H4Pb2CuO4I2 [P4mm] | PBEsol+U | net magnetization: 0.1 μB per atom
Ca4N2Se [No. 63], pressure: 5 GPa | DFT-HSE06 | longest N bond length in the first coordination shell: 2.578 Å | relative change in volume ΔV/V0: -6.390 %